Relaxed structures from a DFT study of interstitial H near the interface of Al2O3 on Si(001)

They can include metastable forms and reference structures, such as a clean host or a free molecule. Learned potentials proposed many of the starting structures, and made any amorphous part.

A periodic cell (Al54H5O93Si104, charge -1), relaxed in r2SCAN:
256
Lattice="10.8885 0 0 0 10.8885 0 0.0498 0.3116 31.9149" pbc="T T T"
O 4.084 7.12 0.077
Si 0.266 5.312 0.499
Si 5.139 5.936 0.516
Si 6.032 10.455 0.492
Si 8.379 2.585 0.55
Si 2.603 3.226 0.638
Si 7.776 8.795 0.606
Si 10.715 0.435 0.686
Si 3.078 8.277 0.672
Si 6.898 1.35 1.848
Si 1.423 6.982 1.769
Si 6.858 6.992 1.794
Si 1.48 1.575 1.902
Si 9.612 4.171 1.85
Si 9.527 9.703 1.879
Si 4.139 4.36 1.957
Si 4.345 9.693 1.975
Si 5.561 2.872 3.131
Si 8.265 5.619 3.122
Si 0.091 8.335 3.147
Si 2.893 0.193 3.194
Si 8.26 0.157 3.336
Si 0.071 2.875 3.287
Si 2.755 5.688 3.279
Si 5.599 8.287 3.332
Si 6.921 4.251 4.505
Si 9.62 6.979 4.529
Si 1.48 9.705 4.512
Si 4.212 1.565 4.567
Si 1.444 4.27 4.608
Si 4.17 6.981 4.634
Si 9.636 1.524 4.65
Si 6.939 9.657 4.673
Si 0.148 0.158 5.931
Si 5.564 0.188 5.942
Si 2.841 2.91 5.934
Si 8.271 2.929 5.932
Si 0.093 5.642 5.932
Si 5.567 5.596 5.912
Si 2.826 8.375 5.935
Si 8.318 8.313 5.978
Si 1.495 1.53 7.298
Si 6.932 1.554 7.293
Si 4.217 4.258 7.285
Si 9.642 4.276 7.298
Si 1.482 6.997 7.286
Si 6.927 6.954 7.301
Si 4.201 9.716 7.295
Si 9.688 9.699 7.3
Si 8.324 0.196 8.633
Si 0.125 2.904 8.646
Si 5.576 2.914 8.646
Si 2.868 5.635 8.631
Si 5.572 8.346 8.646
Si 2.866 0.181 8.659
Si 8.301 5.625 8.668
Si 0.154 8.36 8.656
Si 9.665 1.546 10.037
Si 4.226 1.554 9.995
Si 1.509 4.271 9.984
Si 6.953 4.252 10.011
Si 4.229 6.973 10.024
Si 9.672 7.017 9.996
Si 1.522 9.7 10.021
Si 6.959 9.727 9.98
Si 5.629 0.232 11.331
Si 2.865 2.904 11.345
Si 0.16 5.659 11.32
Si 8.325 8.386 11.349
Si 0.176 0.182 11.368
Si 8.286 2.906 11.404
Si 5.633 5.625 11.372
Si 2.867 8.328 11.388
Si 4.279 9.741 12.633
Si 1.517 1.557 12.733
Si 4.288 4.209 12.681
Si 9.671 4.341 12.666
Si 7.008 7.011 12.718
Si 9.7 9.724 12.726
Si 6.937 1.547 12.806
Si 1.496 6.955 12.76
Si 2.941 0.162 14.021
Si 0.107 2.983 14.002
Si 2.948 5.553 14.006
Si 5.652 8.431 13.99
Si 8.389 0.216 14.11
Si 8.394 5.694 14.11
Si 0.095 8.315 14.118
Si 5.549 2.901 14.193
Si 4.254 7.055 15.241
Si 1.526 9.716 15.324
Si 1.597 4.171 15.368
Si 6.985 4.37 15.419
Si 7.074 9.665 15.416
Si 9.634 1.742 15.458
Si 4.201 1.426 15.577
Si 9.7 6.99 15.649
Si 0.535 0.625 16.385
Si 2.259 2.251 16.648
Si 5.804 5.987 16.598
Si 2.733 8.176 16.603
Si 6.028 0.377 16.719
Si 0.598 5.801 16.692
O 6.889 1.764 16.816
Si 8.05 2.898 16.921
Si 8.073 8.173 17.008
O 1.651 7.011 17.085
O 6.908 7.03 17.257
H 5.075 5.353 17.717
H 0.154 0.294 17.79
O 3.568 8.732 17.846
O 0.419 5.071 18.153
O 6.195 10.692 18.197
O 2.127 2.339 18.32
O 8.533 8.778 18.424
O 8.266 3.295 18.459
Al 1.501 0.851 19.349
Al 0.868 3.63 19.27
O 1.431 10.021 19.306
H 4.759 0.77 19.502
Al 3.67 8.27 19.498
Al 6.745 0.689 19.618
O 8.58 0.548 19.691
O 0.18 2.027 19.69
O 2.295 4.64 19.742
O 5.373 7.619 19.666
O 5.217 4.727 19.849
Al 1.047 6.059 19.755
O 7.812 5.522 19.9
O 2.168 7.466 20.011
Al 8.548 9.583 20.009
Al 7.615 3.672 20.136
Al 6.159 6.113 20.079
O 10.611 7.235 20.112
O 6.498 2.262 20.368
Al 0.778 8.784 20.381
O 10.84 4.75 20.488
Al 3.756 4.41 20.642
Al 9.698 1.501 20.674
Al 9.101 6.478 20.723
O 6.837 10.128 20.727
O 2.543 0.983 20.786
Al 4.116 11.071 20.805
O 4.152 9.33 20.858
O 10.099 9.642 20.85
O 8.066 8.002 21.12
Al 5.893 8.631 21.113
O 8.999 3.058 21.231
O 3.983 3.001 21.69
O 6.033 6.609 21.835
O 10.491 0.908 22.135
Al 2.522 2.061 22.147
Al 5.738 2.467 22.126
O 6.83 4.013 22.109
O 3.352 5.517 22.07
O 5.066 0.706 22.183
O 1.332 3.356 22.242
Al 10.442 4.327 22.17
O 1.305 9.222 22.171
O 9.01 5.591 22.295
Al 10.539 10.006 22.564
Al 4.603 6.454 22.831
O 7.3 1.611 22.944
Al 8.166 8.36 22.9
O 6.111 9.044 22.881
Al 6.614 10.854 22.892
Al 8.242 3.078 23.006
Al 2.094 4.733 23.028
Al 7.176 5.514 23.13
O 0.638 5.664 23.064
O 9.942 8.288 23.241
O 8.281 10.133 23.277
O 3.895 7.903 23.405
O 1.947 1.101 23.483
Al 2.373 8.764 23.451
O 9.99 3.111 23.557
Al 0.167 1.654 23.743
O 5.237 2.724 24.016
Al 10.844 6.995 24.007
O 7.613 7.086 23.999
O 5.423 5.54 24.054
Al 4.934 9.177 24.345
O 10.596 10.801 24.338
O 2.882 4.051 24.433
O 7.873 4.298 24.369
O 1.405 7.861 24.644
O 3.178 9.878 24.625
O 5.77 10.787 24.618
Al 4.655 4.175 24.739
Al 8.976 10.427 24.883
Al 5.053 1.392 25.107
Al 2.134 0.458 25.166
O 10.192 6.138 25.401
O 0.918 1.983 25.545
Al 8.803 5.043 25.62
Al 7.309 7.63 25.661
O 5.634 8.253 25.726
O 3.417 1.59 25.759
O 8.446 8.999 25.774
Al 2.222 3.147 25.921
O 8.497 0.579 26.238
Al 1.898 8.379 26.288
O 4.397 4.325 26.517
O 1.785 4.92 26.547
O 7.663 6.084 26.494
O 1.413 10.167 26.454
O 5.825 2.014 26.596
O 3.385 7.429 26.826
O 9.805 4.215 26.854
Al 0.212 5.706 26.952
Al 3.316 5.688 27.111
Al 7.291 1.351 27.208
O 0.708 7.48 27.248
Al 8.152 9.718 27.43
Al 5.129 8.092 27.488
Al 4.652 2.837 27.688
Al 0.344 10.86 27.716
O 2.658 2.902 27.798
O 7.173 8.275 27.805
Al 9.617 2.954 28.021
O 9.886 9.704 27.99
O 7.909 2.622 28.212
Al 7.555 6.571 28.218
O 5.579 6.501 28.28
O 6.98 10.873 28.251
O 10.543 1.49 28.378
Al 10.571 8.116 28.546
O 4.606 9.4 28.454
O 9.372 6.868 28.588
O 0.468 5.194 28.715
O 4.358 1.328 28.79
O 3.25 5.266 28.902
O 1.733 10.919 28.916
Al 2.633 1.52 28.971
O 5.535 3.74 28.979
Al 1.851 4.173 28.986
Al 5.391 10.743 29.15
O 7.903 5.193 29.323
Al 4.946 5.364 29.438
Al 7.219 3.61 29.553
Al 9.757 5.38 29.643
O 9.862 3.493 29.709
O 0.527 8.547 29.937
O 1.589 2.647 29.959
Al 10.789 2.034 30.194
Al 1.378 9.919 30.366
O 5.699 10.958 30.852
O 0.369 0.392 31.036
O 5.532 5.533 31.032
H 8.252 8.754 31.133
O 7.516 3.146 31.174
O 10.274 6.012 31.172
H 3.482 2.948 31.464
O 2.65 9.627 31.45
O 9.785 1.97 31.889
O 1.55 4.605 31.886

A periodic cell (Al54H5O93Si104, charge +1), relaxed in r2SCAN:
256
Lattice="10.8885 0 0 0 10.8885 0 0.0498 0.3116 31.9149" pbc="T T T"
O 4.063 7.101 0.088
Si 0.262 5.301 0.503
Si 5.129 5.927 0.526
Si 6.019 10.434 0.49
Si 8.375 2.573 0.555
Si 7.757 8.773 0.62
Si 10.705 0.422 0.688
Si 2.589 3.21 0.654
Si 3.065 8.261 0.69
Si 6.879 1.336 1.844
Si 1.406 6.968 1.783
Si 6.835 6.979 1.819
Si 1.459 1.562 1.918
Si 9.598 4.163 1.854
Si 9.507 9.69 1.885
Si 4.123 4.348 1.966
Si 4.329 9.683 1.985
Si 5.537 2.851 3.138
Si 8.241 5.598 3.137
Si 2.868 0.173 3.207
Si 0.064 8.317 3.158
Si 8.229 0.141 3.342
Si 0.042 2.86 3.298
Si 2.732 5.671 3.291
Si 5.571 8.276 3.352
Si 6.89 4.228 4.519
Si 9.59 6.962 4.543
Si 1.449 9.687 4.525
Si 4.183 1.549 4.58
Si 1.413 4.256 4.62
Si 4.137 6.967 4.65
Si 9.601 1.508 4.66
Si 6.906 9.647 4.693
Si 0.108 0.138 5.941
Si 2.804 2.891 5.945
Si 5.529 5.574 5.923
Si 5.522 0.172 5.968
Si 8.232 2.903 5.952
Si 0.057 5.623 5.95
Si 8.281 8.293 5.992
Si 2.786 8.353 5.953
Si 1.451 1.512 7.307
Si 6.89 1.534 7.325
Si 4.173 4.241 7.299
Si 9.599 4.255 7.314
Si 6.885 6.933 7.311
Si 1.438 6.98 7.311
Si 4.151 9.697 7.319
Si 9.647 9.68 7.315
Si 2.798 0.157 8.68
Si 8.279 0.163 8.66
Si 0.079 2.879 8.659
Si 5.522 2.901 8.668
Si 2.823 5.612 8.652
Si 8.251 5.6 8.682
Si 0.1 8.34 8.682
Si 5.528 8.323 8.659
Si 4.17 1.523 10.003
Si 1.455 4.247 10
Si 6.892 4.246 10.038
Si 4.181 6.96 10.04
Si 9.614 6.991 10.014
Si 6.915 9.683 10.009
Si 9.617 1.523 10.056
Si 1.444 9.69 10.062
Si 5.569 0.193 11.335
Si 0.097 5.634 11.335
Si 0.082 0.158 11.436
Si 2.806 2.867 11.352
Si 8.223 2.875 11.406
Si 5.588 5.636 11.411
Si 2.813 8.318 11.396
Si 8.263 8.33 11.398
Si 4.226 4.193 12.662
Si 9.586 4.316 12.666
Si 1.434 6.952 12.75
Si 4.235 9.71 12.655
Si 1.463 1.535 12.766
Si 6.878 1.501 12.803
Si 6.951 6.996 12.827
Si 9.582 9.685 12.801
Si 10.896 2.958 13.994
Si 2.883 5.539 13.964
Si 2.911 11.022 14.042
Si 5.517 2.891 14.147
Si 0.055 8.305 14.138
Si 5.579 8.45 14.091
Si 8.33 5.604 14.189
Si 8.2 11.025 14.208
Si 4.21 6.974 15.235
Si 1.488 4.212 15.302
Si 9.569 1.624 15.42
Si 1.514 9.685 15.357
Si 4.149 1.521 15.541
Si 6.908 4.226 15.515
Si 9.639 6.987 15.646
Si 6.826 9.729 15.7
Si 0.526 0.619 16.38
Si 2.192 2.325 16.539
Si 5.748 5.919 16.632
Si 2.747 8.14 16.601
Si 0.568 5.844 16.666
Si 8.101 2.726 16.929
Si 8.012 8.131 17.012
Si 5.651 0.502 17.063
O 1.624 7.031 17.149
O 6.891 6.943 17.268
O 7.006 1.515 17.54
H 0.183 0.38 17.815
H 4.967 5.366 17.756
O 3.676 8.682 17.796
O 0.482 5.074 18.129
O 2.163 2.429 18.221
O 8.732 3.376 18.27
O 8.545 8.765 18.396
O 5.217 0.394 18.692
Al 1.612 0.862 19.244
Al 1.016 3.602 19.176
O 1.5 10.045 19.263
Al 6.988 0.909 19.389
Al 3.802 8.207 19.446
O 8.743 0.626 19.577
Al 1.128 6.11 19.631
O 0.33 2.027 19.706
O 5.474 7.495 19.703
H 6.014 3.131 19.843
Al 8.954 4.168 19.796
O 2.298 4.692 19.796
O 5.265 4.667 19.813
O 8.059 5.701 19.826
Al 8.63 9.653 19.914
O 2.261 7.486 19.952
Al 6.306 5.982 20.151
O 10.723 7.226 20.166
O 6.323 2.291 20.268
O 10.693 4.612 20.323
O 6.901 10.186 20.31
Al 4.427 0.242 20.428
Al 0.89 8.816 20.358
O 2.865 1.086 20.502
O 4.317 9.41 20.639
Al 9.832 1.484 20.657
Al 3.801 4.467 20.664
O 10.161 9.651 20.78
Al 9.162 6.735 20.859
Al 6.044 8.719 20.947
O 9.011 2.998 21.124
O 8.053 8.139 21.13
O 4.042 3.061 21.707
O 6.167 6.516 21.87
O 5.21 0.724 21.951
Al 2.622 2.018 22.013
O 10.572 0.879 22.1
O 1.426 3.378 22.125
O 3.43 5.573 22.055
O 1.353 9.222 22.126
Al 5.786 2.527 22.169
O 6.818 4.036 22.207
Al 10.575 4.359 22.178
O 9.126 5.594 22.241
Al 10.577 9.981 22.532
O 6.207 9.121 22.737
Al 4.697 6.488 22.823
O 7.356 1.655 22.867
Al 8.276 3.145 22.917
Al 8.114 8.442 22.945
Al 6.646 10.937 22.914
Al 2.196 4.72 22.994
O 0.736 5.676 22.981
O 9.943 8.263 23.144
Al 7.162 5.51 23.202
O 3.978 7.975 23.284
O 8.33 10.206 23.268
O 2.022 1.094 23.364
O 10.055 3.117 23.433
Al 2.418 8.771 23.413
Al 0.241 1.661 23.683
O 5.263 2.701 24.023
Al 10.878 6.99 23.957
O 7.63 7.116 24.005
O 5.429 5.573 24.105
Al 4.958 9.206 24.285
O 10.676 10.787 24.291
O 2.927 4.041 24.409
O 7.968 4.311 24.356
O 5.758 10.825 24.529
O 1.44 7.866 24.588
O 3.204 9.883 24.583
Al 4.687 4.17 24.747
Al 9.051 10.476 24.878
Al 2.145 0.458 25.105
Al 5.051 1.396 25.141
O 10.249 6.123 25.349
O 0.956 2.003 25.424
Al 8.856 5.05 25.628
O 3.413 1.578 25.738
Al 7.346 7.659 25.694
O 5.658 8.29 25.658
O 8.496 9.035 25.72
Al 2.249 3.151 25.909
O 8.525 0.623 26.202
Al 1.917 8.383 26.259
O 1.436 10.177 26.425
O 4.416 4.308 26.513
O 1.818 4.925 26.499
O 7.699 6.078 26.474
O 5.836 1.999 26.609
O 9.859 4.214 26.841
O 3.41 7.424 26.779
Al 0.258 5.699 26.934
Al 3.336 5.681 27.101
Al 7.325 1.365 27.211
O 0.728 7.481 27.207
Al 5.132 8.096 27.433
Al 8.189 9.729 27.401
Al 4.673 2.846 27.713
O 7.208 8.262 27.691
Al 0.388 10.846 27.731
O 2.663 2.9 27.789
Al 9.653 2.959 28.019
O 9.913 9.701 27.956
O 7.938 2.641 28.201
Al 7.578 6.564 28.2
O 7.021 10.868 28.231
O 5.603 6.52 28.26
O 10.58 1.49 28.355
O 4.644 9.419 28.386
Al 10.595 8.111 28.52
O 9.391 6.871 28.565
O 0.504 5.203 28.7
O 4.38 1.336 28.791
O 3.275 5.267 28.887
O 1.767 10.91 28.919
Al 2.653 1.519 28.974
O 5.561 3.76 28.975
Al 1.873 4.176 29.023
Al 5.416 10.742 29.136
O 7.928 5.199 29.311
Al 4.97 5.387 29.436
Al 7.242 3.619 29.555
Al 9.783 5.387 29.637
O 9.896 3.498 29.701
O 0.555 8.549 29.899
O 1.61 2.638 29.962
Al 10.805 2.032 30.204
Al 1.39 9.915 30.375
O 5.704 10.926 30.84
O 0.371 0.384 31.034
O 5.545 5.549 31.032
H 8.23 8.718 31.147
O 7.53 3.142 31.167
O 10.289 6.016 31.165
H 3.474 2.922 31.488
O 2.649 9.614 31.465
O 9.784 1.962 31.885
O 1.541 4.587 31.881

A periodic cell (Al54H5O93Si104, charge +1), relaxed in r2SCAN:
256
Lattice="10.8885 0 0 0 10.8885 0 0.0498 0.3116 31.9149" pbc="T T T"
O 4.048 7.084 0.096
Si 0.256 5.306 0.517
Si 5.122 5.919 0.538
Si 6.019 10.434 0.478
Si 8.384 2.578 0.56
Si 7.744 8.762 0.629
Si 10.708 0.429 0.688
Si 2.574 3.2 0.685
Si 3.058 8.252 0.695
Si 6.872 1.337 1.838
Si 1.395 6.969 1.8
Si 6.815 6.977 1.838
Si 1.441 1.557 1.948
Si 9.583 4.17 1.867
Si 9.497 9.691 1.882
Si 4.11 4.346 1.983
Si 4.319 9.684 1.98
Si 5.517 2.838 3.147
Si 2.848 0.158 3.221
Si 8.214 5.59 3.155
Si 0.039 8.312 3.169
Si 8.209 0.134 3.345
Si 0.014 2.857 3.317
Si 2.712 5.665 3.308
Si 5.544 8.274 3.362
Si 6.859 4.218 4.536
Si 1.42 9.678 4.541
Si 4.157 1.538 4.593
Si 1.384 4.251 4.638
Si 9.56 6.957 4.558
Si 9.568 1.503 4.676
Si 4.108 6.966 4.668
Si 6.879 9.643 4.702
Si 5.492 5.563 5.941
Si 0.072 0.127 5.958
Si 5.487 0.159 5.984
Si 2.768 2.876 5.958
Si 8.192 2.891 5.972
Si 0.019 5.612 5.969
Si 2.747 8.341 5.975
Si 8.243 8.282 6.007
Si 1.41 1.503 7.327
Si 6.846 1.521 7.346
Si 4.128 4.229 7.314
Si 9.555 4.246 7.336
Si 6.843 6.923 7.332
Si 1.394 6.969 7.333
Si 4.108 9.687 7.34
Si 9.604 9.668 7.333
Si 2.749 0.143 8.706
Si 8.229 0.143 8.681
Si 0.027 2.862 8.681
Si 5.468 2.882 8.687
Si 2.771 5.592 8.671
Si 8.201 5.587 8.71
Si 0.047 8.322 8.705
Si 5.476 8.306 8.68
Si 4.117 1.511 10.034
Si 1.393 4.236 10.024
Si 9.558 6.979 10.05
Si 6.861 9.666 10.032
Si 9.562 1.503 10.079
Si 6.833 4.225 10.057
Si 4.124 6.94 10.059
Si 1.384 9.677 10.084
Si 5.517 0.173 11.364
Si 2.733 2.85 11.376
Si 8.157 2.849 11.426
Si 0.031 5.611 11.374
Si 5.523 5.61 11.433
Si 2.744 8.292 11.411
Si 8.2 8.317 11.435
Si 10.9 0.13 11.469
Si 4.144 4.181 12.685
Si 9.507 4.284 12.697
Si 4.17 9.679 12.662
Si 1.384 1.519 12.79
Si 6.829 1.473 12.842
Si 1.357 6.949 12.784
Si 6.889 6.962 12.85
Si 9.504 9.674 12.858
Si 10.795 2.918 14.034
Si 2.802 5.532 13.992
Si 2.829 10.98 14.036
Si 5.439 2.862 14.148
Si 5.507 8.412 14.098
Si 8.255 5.567 14.229
Si 10.854 8.282 14.194
Si 8.146 11.025 14.299
Si 1.383 4.204 15.298
Si 4.125 6.973 15.266
Si 1.418 9.7 15.38
Si 4.09 1.456 15.518
Si 6.812 4.185 15.533
Si 9.518 1.627 15.558
Si 9.567 6.926 15.713
Si 6.74 9.659 15.724
Si 0.458 0.584 16.55
Si 2.141 2.303 16.451
Si 5.646 5.876 16.641
Si 2.647 8.147 16.617
Si 0.506 5.794 16.776
Si 7.941 2.712 17.029
Si 5.557 0.418 17.083
Si 7.915 8.062 17.054
O 1.557 7.012 17.169
O 6.783 6.872 17.354
O 6.934 1.372 17.506
H 4.817 5.305 17.729
O 3.535 8.735 17.823
H 0.112 11.018 17.906
O 2.438 2.812 18.074
H 3.153 3.468 18.127
O 0.468 5.036 18.245
O 8.448 8.713 18.436
O 8.258 3.314 18.481
O 5.163 0.386 18.736
Al 1.134 3.623 19.241
Al 6.993 0.888 19.386
O 0.398 2.035 19.456
Al 3.663 8.306 19.482
O 1.485 9.942 19.48
O 8.766 0.587 19.579
O 2.588 4.695 19.612
O 5.368 7.637 19.64
O 5.484 4.691 19.825
O 7.913 5.629 19.836
Al 1.19 6.002 19.771
Al 8.595 9.619 19.948
Al 6.262 6.202 20.013
Al 7.541 3.804 20.113
O 10.685 7.11 20.136
O 2.24 7.426 20.059
Al 1.258 0.59 20.175
O 6.558 2.277 20.322
Al 4.39 0.24 20.394
Al 9.812 1.719 20.424
Al 0.819 8.635 20.427
O 6.872 10.196 20.369
O 2.869 1.112 20.611
Al 3.971 4.486 20.635
O 0.401 4.581 20.629
Al 9.076 6.64 20.701
O 4.237 9.44 20.721
O 10.117 9.523 20.818
Al 5.964 8.736 20.991
O 9.046 3.149 21.091
O 8.032 8.097 21.097
O 0.071 0.859 21.619
O 4.217 3.091 21.65
O 6.104 6.586 21.791
O 5.138 0.768 21.959
O 3.417 5.515 22.047
Al 5.886 2.512 22.077
O 6.954 4.047 22.06
Al 10.437 4.459 22.142
Al 3.039 1.885 22.212
O 9.092 5.685 22.213
O 1.353 9.172 22.155
O 1.67 3.033 22.471
Al 10.611 9.985 22.483
Al 4.675 6.471 22.798
O 6.185 9.133 22.751
O 7.373 1.65 22.883
Al 8.352 3.093 22.936
Al 8.195 8.434 22.898
Al 6.638 10.921 22.875
Al 2.194 4.629 23.009
O 0.716 5.57 23.09
Al 7.241 5.56 23.11
O 9.991 8.301 23.207
O 8.338 10.218 23.168
O 10.122 3.054 23.301
O 3.988 7.971 23.282
O 2.266 0.796 23.376
Al 2.442 8.784 23.447
Al 0.557 1.794 23.478
O 5.311 2.725 23.983
O 5.528 5.554 24.009
Al 10.917 6.99 23.979
O 7.665 7.138 23.965
O 10.629 11.005 24.021
O 8.046 4.323 24.283
Al 4.999 9.172 24.312
O 3.034 4.138 24.453
O 5.758 10.83 24.504
O 1.473 7.847 24.589
Al 4.782 4.203 24.746
O 3.237 9.72 24.813
Al 9.078 10.583 24.768
Al 5.144 1.43 25.132
Al 2.253 0.466 25.155
O 1.117 2.056 25.274
O 10.253 6.176 25.385
Al 8.892 5.055 25.614
O 8.526 9.126 25.636
Al 7.428 7.685 25.663
O 5.73 8.269 25.652
O 3.52 1.591 25.761
Al 2.332 3.205 25.892
O 8.592 0.701 26.138
Al 2.036 8.456 26.203
O 7.715 6.073 26.434
O 1.393 10.253 26.383
O 4.497 4.349 26.515
O 1.851 4.949 26.514
O 5.931 2.062 26.581
O 9.901 4.218 26.82
O 3.492 7.434 26.773
Al 0.294 5.764 26.949
Al 3.376 5.703 27.087
Al 7.407 1.406 27.189
O 0.838 7.544 27.191
Al 8.245 9.759 27.337
Al 5.19 8.095 27.415
O 7.315 8.271 27.637
Al 4.743 2.872 27.696
Al 0.407 10.871 27.739
O 2.722 2.919 27.763
O 9.943 9.722 27.925
Al 9.704 2.992 28.024
O 7.995 2.664 28.213
Al 7.64 6.572 28.165
O 7.081 10.892 28.177
O 10.626 1.52 28.35
O 5.69 6.556 28.283
O 4.719 9.438 28.348
O 9.488 6.848 28.469
Al 10.652 8.139 28.475
O 0.56 5.223 28.699
O 4.44 1.354 28.758
O 3.333 5.287 28.871
O 1.81 10.923 28.906
Al 2.708 1.533 28.951
O 5.619 3.786 28.967
Al 1.931 4.191 28.983
Al 5.481 10.761 29.105
O 7.99 5.233 29.307
Al 5.024 5.412 29.433
Al 7.295 3.653 29.556
Al 9.845 5.41 29.629
O 9.948 3.525 29.706
O 1.666 2.659 29.933
O 0.539 8.595 29.89
Al 10.858 2.065 30.212
Al 1.41 9.937 30.37
O 5.738 10.928 30.817
O 0.41 0.417 31.035
O 5.56 5.55 31.044
O 7.556 3.164 31.166
O 10.312 6.044 31.164
H 8.214 8.694 31.158
H 3.458 2.897 31.528
O 2.658 9.599 31.458
O 9.798 1.974 31.883
O 1.519 4.568 31.911
